transition-state theory on ωB97M-V//r2SCAN+rVV10 run on model SiOCH: methylated a-SiO2, 2.8 Si-CH3 nm⁻², 1.4 OH nm⁻², H2 adsorbed on a full inhibitor layer of butyl(dimethylamino)dimethylsilane (bound by SiMe2(nBu)(NMe2) + H* → SiC6H15* + C2H7N; 0.7 per nm²), 1.45 nm² surface unit cell (remark: r2SCAN+rVV10 missed its lab check on layers' densities and losses; one patch of a glass that a learned potential made; the slab may have a lower form) finished: log10[k_des,mol (s⁻¹)] at 150 °C = 11.2, log10[k_des,mol (s⁻¹)] at 250 °C = 11.1, log10[k_des,mol (s⁻¹)] at 350 °C = 11.0, log10[k_des,mol (s⁻¹)] at 450 °C = 11.0
transition-state theory on optB88-vdW//r2SCAN+rVV10 run on amorphous HfO2 (OH density 6.7 nm⁻²) with MoF6 dissociatively chemisorbed as MoF5* and F* (the Mo atom having extracted one surface O in the relaxed product), H2 adsorbed, 1.19 nm² surface unit cell (remark: not checked against measurements; one patch of a glass that a learned potential made; the precursor's own reaction is doubtful) finished: log10[k_des,mol (s⁻¹)] at 250 °C = 13.0, log10[k_des,mol (s⁻¹)] at 350 °C = 13.0, log10[k_des,mol (s⁻¹)] at 450 °C = 12.9
transition-state theory on rev-vdW-DF2//r2SCAN+rVV10 run on bare Ru(0001), bis(ethylcyclopentadienyl)ruthenium adsorbed on a full inhibitor layer of pivalic acid (bound by tBuCOOH → C5H9O2* + ½ H2; 3.8 per nm²), 1.57 nm² cell (remark: not checked against measurements; with estimated vibrations) finished: log10[k_des,mol (s⁻¹)] at 150 °C = 12.6
transition-state theory on rev-vdW-DF2//r2SCAN+rVV10 run on amorphous Si3N4 film surface with NH2 and NH site densities of 4.3 and 4.3 nm⁻², respectively, tetrakis(dimethylamido)hafnium adsorbed on a full inhibitor layer of HCOOH (bound by HCOOH + NH2* → CHO2* + NH3; 4.3 per nm²), less one molecule per cell,, 1.16 nm² surface unit cell (remark: not checked against measurements; one patch of a glass that a learned potential made; the slab has a lower form; with estimated vibrations) finished: log10[k_des,mol (s⁻¹)] at 150 °C = 12.0
transition-state theory on rev-vdW-DF2//r2SCAN+rVV10 run on bare W(110), bis(cyclopentadienyl)dimethylhafnium adsorbed on a full inhibitor layer of 3-hexyne (bound by hexyne → C6H9* + ½ H2; 3.4 per nm²), 1.48 nm² cell (remark: not checked against measurements; with estimated vibrations) finished: log10[k_des,mol (s⁻¹)] at 150 °C = 12.9
transition-state theory on r2SCAN+rVV10 run on a-Al2O3 (7.2 OH/nm²), MoF6 adsorbed on a full inhibitor layer of acetic acid (bound by AcOH + OH* → C2H3O2* + H2O; 5.4 per nm²), 1.11 nm² surface unit cell (remark: not checked against measurements; one patch of a glass that a learned potential made; the reference layer relaxed to a lower form; the slab has a lower form; with estimated vibrations) finished: log10[k_des,mol (s⁻¹)] at 250 °C = 12.5
transition-state theory on rev-vdW-DF2//r2SCAN+rVV10 run on clean (111) facet of Cu, tetrakis(dimethylamido)hafnium adsorbed on a full inhibitor layer of trichloro(propyl)silane (bound by Si(nPr)Cl3 → SiC3H7Cl2* + Cl*; 2.0 per nm²), 1.48 nm² surface unit cell (remark: not checked against measurements; with estimated vibrations) finished: log10[k_des,mol (s⁻¹)] at 150 °C = 12.8
transition-state theory on optB88-vdW//r2SCAN+rVV10 run on 2×1-reconstructed Si(100) with both atoms of each dimer terminated by one H apiece, acetic acid adsorbed, 1.18 nm² surface unit cell (remark: not checked against measurements) finished: log10[k_des,mol (s⁻¹)] at 150 °C = 12.1, log10[k_des,mol (s⁻¹)] at 250 °C = 12.8